Calculated properties

Pb6B10O21 in P-1
functional: r2SCAN meta-GGA
number of 2p electrons per oxygen atom in filled states: 4.9
O 2p-band center vs. VBM (occupied states): -3.53 eV

Pt5AuZn4 in P4/mmm
functional: r2SCAN meta-GGA
average partial charge on platinum by Bader partitioning: -0.55 e
average partial charge on gold by Bader partitioning: 0.02 e
average partial charge on zinc by Bader partitioning: 0.68 e

ZrNbPd in P4/nmm
functional: r2SCAN meta-GGA
plasma frequency: 4.15 eV
Fermi velocity v_F (rms): 4.42 ×10⁵ m/s
figure of merit ρ_0λ: 13.1 ×10⁻¹⁶ Ω m²
minimum unscreened plasma frequency: 3.92 eV
ω_p,max: 4.26 eV
ρλ product along the best axis: 12.4 ×10⁻¹⁶ Ω m²

Cs2S3 in Cmc2_1
functional: r²SCAN+rVV10
electron effective mass along a: 0.37 mₑ
electron effective mass along the c axis: 0.70 mₑ
electron mass parallel to the b-axis: 3.0 mₑ

Sc4Pd2Zn in R-3m
functional: r2SCAN meta-GGA
calculated energy gap: 0.0 eV

Ba2MgIrO6 in Fm-3m
functional: r2SCAN meta-GGA
magnetic moment: 0.0 μ_B/atom

metanatrolite (Na2Al2Si3O10) in C2
functional: r2SCAN meta-GGA
ΔE_hull: 45 meV/atom
atomization energy per atom: 5.99 eV/atom
mass density: 2.69 g/cm³

BaCa2In6O12 in P-6
functional: r2SCAN meta-GGA
mean Bader basin volume V_Bader of Ba: 21.9 Å³
mean Bader basin volume V_Bader of Ca: 11.5 Å³
mean Bader basin volume V_Bader of In: 11.7 Å³
mean Bader basin volume V_Bader of O: 13.4 Å³